DFT results

[DFT-r2SCAN] alpha-quartz germanium dioxide, Hf substituting for Ge paired with Si substituting for Ge, charge 0, C1 symmetry, local vibrational mode: the highest of 9 (remark: may lie within the host's longitudinal optical band): modal KE fraction (O neighbour, 1.62 Å from defect Si) = 0.40, mode kinetic energy fraction on the defect Si = 0.27, modal KE fraction (O neighbour, 1.61 Å from defect Si) = 0.18, polar angle θ of the displacement relative to c (defect Si) = 62 °